At the r²SCAN+rVV10 level, TiNiAl5 (space group Cm, monoclinic) shows a volume of 15.0 Å3/atom.